According to r2SCAN+rVV10, BH3 adsorbed on hydroxylated monoclinic ZrO2(-111), with 4.5 bridging OH per nm² (coverage 0.75 per nm², intact) (remark: a bond of the surface opens) has a length of the shortest adsorbate-to-surface H-Zr bond of 2.25 Å, a length of the shortest adsorbate-to-surface B-O bond of 1.49 Å and a largest change in B-H bond length on adsorption of 0.074 Å.
At the PBEsol on HSE06 geometries level, a Ni-on-Hf substitution (Ni_Hf) in baddeleyite-type HfO2 (charge +2, spin 1, about C1 symmetry, nucleus: O with 1 Ni at 2.01 Å and 3 Hf at 2.19 to 2.58 Å, 2.96 Å from the atom with the most spin) (remark: a lower, rearranged state exists) shows an a_iso(¹⁷O) of -4.36 MHz, a ¹⁷O anisotropic hfi parameter (A∥ − a)/2 of -7.09 MHz, an eQV_zz/h at the ¹⁷O nucleus of -5.06 MHz and a net unpaired spin inside the atomic Voronoi polyhedron of 0.096 electrons.
According to optB88-vdW//r2SCAN+rVV10, the reaction Mo(C6H6)2 → C12H11Mo* + H* (by C-H scission) on Cu2O(100) surface bearing 5.6 bridging OH groups per nm², representing the native oxide of copper (1.43 nm² periodic slab model) (remark: r2SCAN+rVV10 missed its lab check on barriers; a lower path may exist) has an energy barrier with respect to the adsorbed state of 1.65 eV.
At the transition-state theory with Eckart tunneling on ωB97M-V//ωB97X-D3(BJ) (ωB97X-V for some structures) level, the gas-phase reaction Ru(cymene) + Si(OH)(NH2)3 → RuH(OSi(NH2)3)(cymene) (second reactant: a molecular model of a silanol on nitride; surface modeled: silicon nitride; cymene: p-cymene) (remark: not checked against measurements; another of the model's groups binds in the highest saddle, which may lie too low; needs a change of spin, so may be far slower; overstated, as the saddle lies below the reactants) shows a log10(k∞/cm³ molecule⁻¹ s⁻¹) at 100 °C on the singlet surface of -9.6, a log10(k∞/cm³ molecule⁻¹ s⁻¹) at 200 °C on the singlet surface of -9.8, a log10(k∞/cm³ molecule⁻¹ s⁻¹) at 300 °C on the singlet surface of -10.9 and a log10(k∞/cm³ molecule⁻¹ s⁻¹) at 400 °C on the singlet surface of -11.9.
At the DFT (r2SCAN) level, polar orthorhombic (Pca2_1) Hf0.5Zr0.5O2, La on 6.25% of cation sites, Ga on 6.25% of cation sites, compensating O vacancies on 3.12% of O sites (zero external stress, one Hf14Zr14La2Ga2O62 SQS supercell, one domain, index 1 for the long axis and 3 for the polar axis, pointing along P relative to fluorite) (remark: not checked against measurements) shows an elastic stiffness constant C11 of 320 GPa, an elastic stiffness constant C22 of 337 GPa, an elastic stiffness constant C33 of 354 GPa, an elastic stiffness constant C23 of 121 GPa, an elastic stiffness constant C13 of 104 GPa and an elastic stiffness constant C12 of 125 GPa.
According to r2SCAN molecular dynamics, the recoil ejection of SiH from the surface of Si0.5Ge0.5(100)-2×1 passivated with one hydrogen atom per dimer atom (kick 25° from the outward normal at a random open azimuth to the group SiH as a whole, which has 3 Si-Ge bonds to the surface and whose Si lies 1.47 Å below the highest atom, 1.22 nm² cell at 0 K, one trajectory after a recoil of 8.095 eV) has a net rise of the SiH over the first 138.88 fs of 3.51 Å and a net rise of the SiH over the first 178.57 fs of 4.00 Å.
At the r2SCAN-D4//PBE0-D3(BJ) level, the gas-phase reaction AlH2(dmap) → AlH2(CH3N(CH2)CH3) + CH3CHO (dmap: 1-dimethylamino-2-propoxide) (remark: the same calculation in ωB97M-V missed its lab check on main-group barriers; the saddle lies below the separated products) shows a ΔH‡ at 298 K for one step of 231.0 kJ/mol.
According to PBE0-D3(BJ)/SMD//B3LYP-D4, the aqueous cleavage of the Sn-O bond of Sn(OH)3-OSn(OH)3 (a cluster model of SnO2) by NH2OH (by its O) (3 further explicit waters, etchant at 1 mol/L, a path on which the metal first binds the new group) (remark: this method missed its lab check; includes the metal's uptake of water; the metal may hold too few waters; forms with a further bridge, which can be much lower, were left out) has a free energy of the pre-reaction complex with respect to the isolated reactants at 25 °C of -73.3 kJ/mol, a ΔG‡(TS1) vs. separated reactants (Sn–O formation, 25 °C) of -44.5 kJ/mol, a free energy of intermediate 1 (bond not yet cleaved, new ligand other than water bound to the metal) at 25 °C with respect to the separated reactants of -53.8 kJ/mol, a Gibbs free energy of TS2 (2 H transfers) relative to the separated reactants at 25 °C of -55.4 kJ/mol, a ΔG(separated reactants → Int2) at 25 °C, with the bond still intact and a new ligand other than water on the metal of -84.0 kJ/mol and a Gibbs energy ΔG of transition state 3 (involving 2 hydrogen transfers) at 25 °C referenced to the reactants at infinite separation of -38.7 kJ/mol.
At the r2SCAN+rVV10 with HSE06 band edges level, interstitial Pd in h-BN [P63/mmc] (remark: a lower state may be missing; such peaks were too low in GaN) shows a peak emission energy Eem for electron capture at charge +1 (if radiative) of 3.47 eV.
According to DFT (r2SCAN), O trapped at a vacancy in Ti [P63/mmc] (O next to 5 Ti, including the vacancy's formation, O taken from H2O with release of H2) (remark: not checked against measurements; a site further from the vacancy may bind it more) has a dissolution energy neglecting zero-point vibrations of -1.21 eV and a zero-point-corrected energy of solution ΔE_sol of -1.43 eV.
At the optB86b-vdW on r2SCAN geometries level, a Co-on-Ru substitution (Co_Ru) in cubic RuAl [Pm-3m, no. 221] (rich limits from the elemental reference phases or the onset of spontaneous vacancy formation, neglecting secondary compound phases) (remark: not checked against measurements) shows a solution energy of Co under Ru-rich conditions, relative to bulk Co of 0.10 eV and a solution energy of Co under Al-rich conditions, relative to bulk Co of -1.15 eV.
At the r2SCAN-D4//ωB97X-D3(BJ) level, gaseous SnMe3I (name: iodotrimethyltin) (remark: not checked against measurements; probably a little low, as the bonds to iodine come out too short) shows an anion VDE of 1.87 eV.
According to B2GP-PLYP-D3(BJ)//ωB97X-D3(BJ), gaseous CBr2I2 (name: dibromodiiodomethane) has an ionisation energy (vertical) of 9.12 eV.
At the ωB97X-D3(BJ) level, the gas-phase oxidative addition Mo(CH2CHCH2)Cp(CO) + SiH2Cl2 → MoH(CH2CHCH2)(SiHCl2)Cp(CO) shows a ΔSr(T = 298 K, P = 1 bar) of -188.0 J/(mol K) and a change in zero-point energy on reaction of 8.4 kJ/mol.
According to transition-state theory on optB88-vdW//r2SCAN+rVV10, tricarbonyl(trimethylenemethane)ruthenium adsorbed on a full inhibitor layer of (dimethylamino)trimethylsilane (bound by SiMe3(NMe2) + H* → SiC3H9* + C2H7N; 2.7 per nm²) on amorphous Al2O3 with 7.2 OH/nm² (lateral cell area 1.11 nm², under 10 Pa of gas) (remark: not checked against measurements; one patch of a glass that a learned potential made; the slab has a lower form; with estimated vibrations) has a log10 of the fractional coverage of physisorbed or chemisorbed intact molecules in equilibrium with the gas at 250 °C, not counting reactions of -6.2.
According to transition-state theory on CCSD(T)//PBE0-D3(BJ), the gas-phase reaction Si3H8 + NH3 → SiH(SiH3)2(NH2) + H2 (remark: not checked against measurements; the barrier from the reactants' complex may be much higher) has a decadic logarithm of the rate per molecule (s⁻¹) at T = 200 °C with 100 Pa of the co-reactant of -16.1, a decadic logarithm of the rate per molecule (s⁻¹) at T = 300 °C with 100 Pa of the co-reactant of -12.8 and a decadic logarithm of the rate per molecule (s⁻¹) at T = 400 °C with 100 Pa of the co-reactant of -10.5.